1. slab model of the antipolar orthorhombic Pbca HfO2 (211) surface (free-standing, 5 cation layers), indexed using lattice parameters 10.0, 5.2 and 5.0 Å, applied biaxial strain of +3%, nothing adsorbed: r²SCAN+rVV10 (remark: not checked against measurements) in-plane normal stress of the equally strained bulk along the 7.47 Å lattice vector (positive in tension) 11.17 GPa, tension-positive in-plane stress of the strain-matched bulk at right angles to the 7.47 Å cell edge 11.70 GPa, absolute value of the bulk shear stress τxy at the film's strain (x along the 7.47 Å lattice vector, z along the film normal) 0.95 GPa, in-plane surface stress τ in the direction of the 7.47 Å cell vector (positive in tension) 0.50 N/m, surface stress in the in-plane direction orthogonal to the 7.47 Å edge of the surface cell (positive values tensile) -0.56 N/m, absolute in-plane shear surface stress parallel to the 7.47 Å cell edge 1.47 N/m